When BaAlGaB₂O₇ (space group #146) is calculated with DFT (PBEsol) (remark: doubtful: the cell and its end members may not have kept one structure), the mixing enthalpy with respect to R32 BaGa₂B₂O₇ and R32 BaAl₂B₂O₇ is -2.276 meV atom⁻¹.